Computed values

The initial uptake of HfCl4 after the inhibitor acetic acid (100 Pa; a full layer wherever it stays) on bare Cu(111) vs. AlN(0001), surface Al atoms ¾ NH₂-capped and ¼ NH₃-capped (P_prec = 10 Pa) was studied in transition-state theory on optB88-vdW//r²SCAN+rVV10 (no better than guessing on published processes) (remark: r2SCAN+rVV10 missed its lab check on sticking probabilities; first steps on ideal surfaces, not a film's selectivity; this approach missed its lab check on selectivity; uptake on Cu(111) is rough), where its log10 of the ratio of the uptake rate on Cu(111) to that on AlN at 150 °C equals 0.0 and its log10 of the ratio of the uptake rate on Cu(111) to that on AlN at 250 °C equals 0.3.